{"compound": "bare TiN(100) surface", "system": "C atom (bonded to N and 4 Ti of the surface) of reacted CF (split into C (on N and Ti) and F (on Ti)), coverage 0.86 per nm²", "method": "r²SCAN+rVV10", "remark": "other products may be lower", "d(C–N_surf) [Å]": 1.32, "shortest C–Ti_surf bond distance [Å]": 2.43, "length of the longest bond from carbon to surface titanium [Å]": 2.46, "Δz above the uppermost heavy atom of the adsorbate-free surface [Å]": 1.1}